Calculated properties

| crystal | space group | functional | formation enthalpy [eV per atom] |
|---|---|---|---|
| K4Pa3NbO12 | Im-3m | r2SCAN meta-GGA | -3.19 |
| Ca2MgNi4P3 | P-4m2 | r2SCAN meta-GGA | -0.76 |
| Y6Al3S14 | P3 | r2SCAN meta-GGA | -1.94 |
| CsSrCuF6 | Imma, No. 74 | r2SCAN meta-GGA | -2.87 |
| CsHF | I4/mmm, No. 139 | r²SCAN+rVV10 | -1.91 |
| Ac2MnSnS6 | P2_1/c, No. 14 | r2SCAN meta-GGA | -1.66 |
| Y4GaS3 | I4/mmm, No. 139 | r2SCAN meta-GGA | -1.93 |
| Ti2Ni3Si4 | Cmce, No. 64 | r2SCAN meta-GGA | -0.71 |